First-principles data

TlAuBr2 (C2/m) was studied in r2SCAN+rVV10, where its energy of formation equals -0.48 eV per atom.
LaCuZnSi2 (I-4m2) was studied in r2SCAN, where its energy of formation equals -0.56 eV per atom.
Within r2SCAN+rVV10, NaDyTe2 (R-3m) is found to have an energy of formation of -1.57 eV per atom.
IrIn3F (Cmmm) was studied in r2SCAN+rVV10, where its energy of formation equals -0.82 eV per atom.